DFT results

When TiNb2Si2C5 (space group P3m1) (on the lattice of ZrNb2Si2C5) is calculated with r²SCAN, the N(E) within ~0.2 eV of E_F is 0.363 states/eV per atom. We ran LDA (VWN) on Ta3Ni (space group Pm-3n, cubic) (on the lattice of Ta3Ru) (remark: doubtful: the average over energy may be far from the value at the Fermi level itself, and can even change the other way) and found that its N(E) within ~0.2 eV of E_F is 1.032 states/eV per atom. We ran GGA-PBEsol on SnZnSe2 (space group P4/mmm, tetragonal) and found that its N(E) within ~0.2 eV of E_F is 0.224 states/eV per atom and its average v_F is 8.371 10⁵ m/s. When ordered SnSi0.5Ge2.5C (space group Cm, monoclinic) is calculated with r²SCAN, the N(E) within ~0.2 eV of E_F is 0.071 states/eV per atom. When Ti2Au2C (space group R-3m, rhombohedral) is calculated with r²SCAN, the N(E) within ~0.2 eV of E_F is 0.420 states/eV per atom, the Voigt–Reuss–Hill shear modulus is 63.60 GPa, the VRH Young's modulus is 168.0 GPa, the C11 is 240.9 GPa, the C12 is 104.0 GPa and the C13 is 112.2 GPa. When CrRu5Si4 (space group P4/mmm, tetragonal) is calculated with r²SCAN (remark: not the ground state), the N(E) within ~0.2 eV of E_F is 0.269 states/eV per atom, the Voigt–Reuss–Hill shear modulus is 118.2 GPa, the VRH Young's modulus is 308.4 GPa, the C11 is 486.8 GPa, the C12 is 157.3 GPa and the C13 is 155.9 GPa. When GdPd2In3 (space group P6/mmm, hexagonal) is calculated with PBEsol+SOC, the N(E) within ~0.2 eV of E_F is 0.763 states/eV per atom, the largest local magnetic moment (spin contribution) is 6.738 μB and the maximum absolute m_orb over all atomic sites is 0.134 μB. When TaCr3Al2C2 (space group P3m1) is calculated with MS-PBEl, the N(E) within ~0.2 eV of E_F is 0.592 states/eV per atom. When Mo3Co3Cu (space group R3m) (at 16 GPa) is calculated with GGA-PBEsol, the N(E) within ~0.2 eV of E_F is 1.061 states/eV per atom, the DOS spin polarization near E_F is -0.10 % and the largest local magnetic moment (spin contribution) is 0.663 μB. We ran r²SCAN on Cu2AsCl (space group P3m1, trigonal) (at 3 GPa) and found that its N(E) within ~0.2 eV of E_F is 0.376 states/eV per atom and its average v_F is 4.958 10⁵ m/s. We ran r²SCAN on fluorite-type PtSn2 (+2.25% shear strain between [110] and [001]) and found that its N(E) within ~0.2 eV of E_F is 0.317 states/eV per atom, its average v_F is 9.237 10⁵ m/s, its strain-induced change in total energy is 0.931 meV per atom and its shear stress τ is 0.577 GPa. We ran r²SCAN+rVV10 on PtCu (space group P213, cubic) and found that its N(E) within ~0.2 eV of E_F is 0.693 states/eV per atom. When Sr2Ti2Sb2OF2 (space group I4/mmm, tetragonal) is calculated with LDA (VWN), the N(E) within ~0.2 eV of E_F is 0.410 states/eV per atom. When NaFe2Sb2 (space group I4/mmm, tetragonal) is calculated with GGA-PBEsol, the N(E) within ~0.2 eV of E_F is 0.495 states/eV per atom, the DOS spin polarization near E_F is 4.20 %, the C11 is 64.80 GPa, the C12 is 70.95 GPa, the C13 is 29.88 GPa and the C33 is 66.70 GPa. When Au2GeO3 (space group Imm2, orthorhombic) is calculated with r²SCAN, the N(E) within ~0.2 eV of E_F is 0.077 states/eV per atom. We ran rMS-RPBEl on Hf4PbC2As (space group P-6m2, hexagonal) and found that its N(E) within ~0.2 eV of E_F is 0.271 states/eV per atom.